Simulation summary

Crystal; Symmetry; Case; Method; Remark; Result
Pt4HfSe10; No. 164; neutral Se-site vacancy (site 2 of 5), pure-element reservoirs, 45-atom supercell; mBEEF; doubtful: it includes the strain energy of another functional's geometry; ΔEf 1.6 eV
Pb2RuCaO6; No. 14; neutral Pb-site vacancy, supercell of 40 atoms; r²SCAN; -; "N(E) within ~0.4 eV of EF 0.224 states/eV per atom; spin polarization P close to the Fermi level 59.06 %; total magnetic moment per cell 6.014 Bohr magnetons; largest local spin magnetic moment μ_spin 1.457 Bohr magnetons"
AuCs2H5; No. 107; Rb substitutional on Cs, 1/8 substitution; PBEsol; -; "calculated max. energy gap near EF 1.430 eV; calculated energy gap between occupied and unoccupied states 1.288 eV"
NiTa8B6; No. 12; distant dopant pair; PBEsol; -; "N(E) within ~0.4 eV of EF 0.418 states/eV per atom; pair interaction energy (negative = attractive) -0.313 eV"